{"compound": "BaGe2Te5", "space_group": "R32", "method": "r²SCAN+rVV10", "theoretical least direct gap [eV]": 0.76}
{"compound": "Sr4As2O", "space_group": "I4/mmm", "method": "hybrid DFT (HSE06)", "theoretical least direct gap [eV]": 1.90}
{"compound": "Cu6InB6Se6", "space_group": "P-1", "method": "DFT (r2SCAN)", "theoretical least direct gap [eV]": 0.62}
{"compound": "ZnGaSbTe", "space_group": "R3m", "method": "hybrid DFT (HSE06)", "theoretical least direct gap [eV]": 1.17, "density [g/cm³]": 5.50}